cubic antiperovskite manganese copper nitride
functional: r2SCAN meta-GGA
remark: not the ground state
net spin moment: 2.1 μ_B/atom

B2 MnZn in Pm-3m, on the lattice of MnAl
functional: r2SCAN meta-GGA
net spin moment: 1.9 μ_B/atom

tetragonal Al$_{2}$Cu$_{2}$Ti in I4/mmm, no. 139
functional: r2SCAN+rVV10
net spin moment: 0.2 μ_B/atom

orthorhombic Pt$_{5}$V in Cmmm, no. 65
functional: DFT-LDA
net spin moment: 0.1 μ_B/atom